DFT results

orthorhombic Si₅C₃Ge₂ (No. 44) by DFT-PBEsol -> V/N 13.8 Å3/atom
rhombohedral CoAgCu₂ (No. 160) by DFT-PBEsol -> V/N 12.6 Å3/atom
HfNbN2 (P-6m2) by DFT (LDA) -> V/N 10.9 Å3/atom
orthorhombic VNbO₄ (No. 47), (001)-plane biaxial strain: +1% by DFT-PBE -> V/N 11.3 Å3/atom
rhombohedral ordered Si₀.₅Ge₀.₅ (No. 166), (112̄0)-plane biaxial strain: -1.5% by GFN1-xTB (tight binding) -> V/N 22.7 Å3/atom
cubic WRe (No. 221) by MACE-MPA-0 (machine-learned potential) -> V/N 15.4 Å3/atom
trigonal Ti₃Ta₃C₄Si₂ (No. 156) by SevenNet-l3i5 (machine-learned potential) -> V/N 12.6 Å3/atom
monoclinic Pt₃PdGe₄ (No. 6), -2% uniaxial deformation along [010] by DFT-r2SCAN -> V/N 16.3 Å3/atom